First-principles data

CoAl2O4 [Fd-3m]
functional: r2SCAN+U
mass density: 4.41 g cm⁻³
energy relative to competing phases: -54 meV per atom
experimental value: density 4.37 g/cm³ (291 K)

NaCaAsO4 [Cmcm]
functional: DFT (r2SCAN)
mass density: 3.50 g cm⁻³
energy relative to competing phases: 23 meV per atom
cohesive energy: 4.76 eV atom⁻¹

orthorhombic V2Al [Fmmm]
functional: DFT (r2SCAN)
mass density: 5.14 g cm⁻³
cohesive energy: 4.50 eV atom⁻¹
total DOS at the Fermi energy: 0.72 per eV per atom

orthorhombic Li4Ge3 [Immm]
functional: DFT (r2SCAN)
mass density: 3.79 g cm⁻³
energy relative to competing phases: 51 meV per atom
total DOS at the Fermi energy: 0.25 per eV per atom

hexagonal LaPt4B [P6/mmm]
functional: DFT (r2SCAN)
mass density: 15.39 g cm⁻³
energy relative to competing phases: 3 meV per atom
cohesive energy: 6.36 eV atom⁻¹
total DOS at the Fermi energy: 0.28 per eV per atom

δ-Ni3Sb
functional: DFT (r2SCAN)
mass density: 9.87 g cm⁻³
cohesive energy: 4.23 eV atom⁻¹
total DOS at the Fermi energy: 0.697 per eV per atom

triclinic Y2CuGe4O12 [P-1]
functional: r2SCAN+U
mass density: 4.78 g cm⁻³
energy relative to competing phases: 19 meV per atom

orthorhombic VCo [Cmmm], nonmagnetic calculation
functional: DFT (r2SCAN)
mass density: 7.97 g cm⁻³
cohesive energy: 4.71 eV atom⁻¹
total DOS at the Fermi energy: 1.226 per eV per atom